Calculated properties

Q: What does HSE06, as a correction to r2SCAN+rVV10 give for orthorhombic ClTl (010) in Cmcm?
A: The ionization energy I from DFT-HSE06 is 5.63 eV and the E_vac − E_C (HSE06) is 2.58 eV.

Q: What does HSE06, as a correction to r2SCAN+rVV10 give for defect chalcopyrite Ga₂Se₄Zn (100) in I4̄ (remark: about 0.4 eV less on a face of like energy)?
A: The ionization energy I from DFT-HSE06 is 6.96 eV and the E_vac − E_CBM (HSE06, most stable face) is 4.40 eV.

Q: What does HSE06, as a correction to r2SCAN+rVV10 give for the (110) surface of Ca3Ti2O7 in Cmc21 (against: water)?
A: The ionization energy I from DFT-HSE06 is 6.88 eV and the E_vac − E_C (HSE06) is 2.81 eV.

Task: estimate the HSE06, as a correction to r2SCAN+rVV10 result for the (102) surface of MgCdZn2S4 in I-4 (against: Si).
Answer: ionization energy I from DFT-HSE06 6.87 eV and E_vac − E_C (HSE06) 3.60 eV

Task: estimate the HSE06, as a correction to r2SCAN+rVV10 result for trigonal As₂CaMg₂ (112̄0) in P3̄m1.
Answer: ionization energy I from DFT-HSE06 4.55 eV and E_vac − E_C (HSE06) 2.74 eV

Q: What does HSE06, as a correction to r2SCAN+rVV10 give for tetragonal AgAs₂In₃S₂ (114) in P4̄m2?
A: The ionization energy I from DFT-HSE06 is 5.56 eV and the E_vac − E_C (HSE06) is 4.77 eV.

Task: estimate the HSE06, as a correction to r2SCAN+rVV10 result for the (001) surface of Ag2HgSiSe4 in I-42m.
Answer: ionization energy I from DFT-HSE06 5.37 eV and E_vac − E_CBM (HSE06, most stable face) 4.34 eV

Q: What does HSE06, as a correction to r2SCAN+rVV10 give for rhombohedral KS₂Tb (101̄4) in R3̄m (remark: 4f levels left out)?
A: The ionization energy I from DFT-HSE06 is 5.43 eV and the E_vac − E_C (HSE06) is 2.24 eV.